According to r²SCAN+rVV10, a surface Co atom (bonded to 9 Co, and to C of the adsorbate; 0.1 Å above the adsorbate-free surface's top heavy atom; one of 3 alike) beside the adsorbed product of the step GaMe3 → GaMe2* + Me* on pristine Co(0001) (adsorbed at a surface density of 1.19 × 10¹⁴ per cm²) (remark: the product may have lower forms) has a minimum Co–Co bond length of 2.42 Å, a d$_{max}$(Co–Co) of 2.49 Å and a Co–C(ads) bond length of 2.17 Å.